DFT results

DFT-r2SCAN gives LaAg₅ (space group P6/mmm, no. 191) a volume-normalized absorption cross section of a small nanosphere in water (400–700 nm) of 35 μm²/μm³ and a volume-normalized absorption cross section of a small nanosphere in water (700–1350 nm) of 4.9 μm²/μm³.